According to r2SCAN, hexagonal Cu2LaMg (P63/mmc, no. 194) (remark: doubtful: it relaxed to a cell whose proportions differ from the given one's by over 8%) has a formation energy of -0.16 eV per atom.
According to vdW-DF-cx, tetragonal SiTa3 (I4/mmm, no. 139) has a formation energy of -0.09 eV per atom. In the lab, SiTa3 (P42/n) shows a formation enthalpy of -154 kJ/mol, or -0.399 eV/atom (298 K).
At the HSE06 level, monoclinic Al2Cu2Rh (Cm, no. 8) shows a formation energy of -0.55 eV per atom.
At the AM05 level, tetragonal C3Hf2Ta2 (I4/mmm, no. 139) (remark: doubtful: it includes the strain energy of another functional's geometry) shows a formation energy of -0.69 eV per atom.
According to SCAN+rVV10, cubic Au2MgY (Fm-3m, no. 225) has a formation energy of -0.98 eV per atom.
At the PBEsol level, MgTi2B6 (P6/mmm) shows a formation energy of -0.75 eV per atom.
According to mBEEF, orthorhombic La2PdPt (Amm2, no. 38) (remark: doubtful: it includes the strain energy of another functional's geometry) has a formation energy of -1.10 eV per atom.
According to PBEsol, K2RbLaI6 (R3) has a formation energy of -1.66 eV per atom.
At the HSE06 level, YPd6Ga (P4/mmm) (remark: doubtful: it includes the strain energy of another functional's geometry) shows a formation energy of -0.84 eV per atom.
According to LDA, cubic IrNb6Ru (Pm-3, no. 200) has a formation energy of -0.31 eV per atom.
At the AM05 level, tetragonal SnTe4Zn3 (I-42m, no. 121) shows a formation energy of -0.24 eV per atom.
At the HSE06 level, tetragonal AgGa2LaZn (I-4m2, no. 119) shows a formation energy of -0.53 eV per atom.
At the MACE-MPA-0 (machine-learned potential) level, cubic ordered Al0.25In0.75Se (Pm-3m, no. 221) shows a formation energy of -0.41 eV per atom.
According to optB86b-vdW, orthorhombic As2O5Zr (Cmc21, no. 36) (remark: doubtful: it includes the strain energy of another functional's geometry) has a formation energy of -2.10 eV per atom.
At the LDA level, Cd2C3 (C2/m) (remark: doubtful: it includes the strain energy of another functional's geometry) shows a formation energy of 0.96 eV per atom.
At the BEEF-vdW level, orthorhombic AlBa2Cd2GaZn4 (Amm2, no. 38) shows a formation energy of -0.25 eV per atom.
At the r2SCAN level, cubic Ba2O6SbSn (Fm-3m, no. 225) shows a formation energy of -2.37 eV per atom.
At the PBEsol level, tetragonal AuZn (I41/amd, no. 141) shows a formation energy of -0.23 eV per atom. In the lab, AuZn (Pm-3m) shows a formation enthalpy of -46.1 kJ/mol (298 K).
At the PBEsol level, Ag4Sn2SeS3Te2 (P1) shows a formation energy of -0.16 eV per atom.
At the r2SCAN+rVV10 level, orthorhombic Co6HfSn3Zr2 (Immm, no. 71) shows a formation energy of -0.44 eV per atom.
At the LDA level, ZrTiZnN (P2/m) (remark: doubtful: it includes the strain energy of another functional's geometry) shows a formation energy of -1.16 eV per atom.
According to TM, tetragonal Mg2Sc2Zr (I4/mmm, no. 139) has a formation energy of -0.06 eV per atom.
At the HSE06 level, Sc2NiBi (Amm2) shows a formation energy of -0.56 eV per atom.
At the rev-vdW-DF2 level, tetragonal CoNiS2 (P-4m2, no. 115) (remark: not the ground state; doubtful) shows a formation energy of -0.43 eV per atom.